DFT results

## CoH5Zr2(211) (P4/ncc), H-terminated, with H and H beneath
r2SCAN meta-GGA results
change in distance of the outermost H atoms from the slab midplane on relaxation: -0.30 Å

## GdRbS2(10-14) (R-3m), S-terminated, with RbGd beneath
r²SCAN+rVV10 results
change in distance of the outermost S atoms from the slab midplane on relaxation: -0.03 Å